PBEsol at r2SCAN's lattice predicts that the (B_Ga–Cd_Ga) defect complex in wurtzite GaN in P6₃mc, #186 (charge -1, C1 symmetry, local vibrational mode: the 3rd highest of 7) (remark: may lie within the host's longitudinal optical band) has a harm. freq. of 740 1/cm.
r2SCAN meta-GGA predicts that a Zn atom (bonded to 4 O and 1 H; to 5 O without the defect; 2.04 Å from the defect) at an O vacancy holding one H (charge +1; as H on metal; the missing O was bonded to 1 In and 3 Zn; nearest metals Zn at 1.7 Å, Zn at 2.2 Å, In at 2.2 Å, Zn at 2.5 Å and Zn at 3.2 Å) in amorphous In-Zn-O with In:Zn = 1:3 (remark: not checked against measurements; a learned potential made the glass; without the cell's charged background, about 0.2 eV higher per unit of positive charge; with the core hole its sign may differ) has a Zn 1s binding energy shift in the initial-state approximation, relative to the Zn mean in the pristine film of 0.14 eV and a Zn 1s binding energy shift in the initial-state approximation, relative to the same atom without the defect of 0.54 eV.
LC-ωPBE-D3(BJ)/SMD//B3LYP-D4 gives the aqueous oxidation of the Si-H bond of Si-H at a corner of a ten-atom cage cut from silicon and capped with H, as on a (111) face (a cluster model of silicon) by H2O2 with HF (3 further explicit waters, etchant at 1 mol/L, its parts already together, one-step oxidation) (remark: this method missed its lab check) a ΔG‡(25 °C, largest rise from reactants or any earlier minimum) of 166.7 kJ mol⁻¹ and a log₁₀(k_TST/s⁻¹) per bond (25 °C, [preassociated etchant] = 1 M) of -16.4.
r2SCAN+rVV10//rev-vdW-DF2 gives Br* on Si-terminated Mo₃Si(110) pre-covered with 17.7 Si nm⁻² (1.35 nm² cell) (remark: the same calculation in rev-vdW-DF2 missed its lab check on clean surfaces; the search may have missed a lower arrangement of the layer) an adsorbate binding energy (negative = attractive) of -3.13 eV and a change in adsorption energy relative to the clean surface (positive = weaker binding) of -0.16 eV.